AgCu2Al4 [R-3m, no. 166] (at 6 GPa) was studied in DFT-r2SCAN, where its lattice constant a equals 2.740 Å, its lattice constant c equals 45.41 Å, its density equals 5.784 g/cm³, its mean distance to the nearest neighbour equals 2.606 Å, its shortest distance from Ag to its first shell of neighbours equals 2.702 Å and its longest distance from Ag to its first shell of neighbours equals 2.740 Å.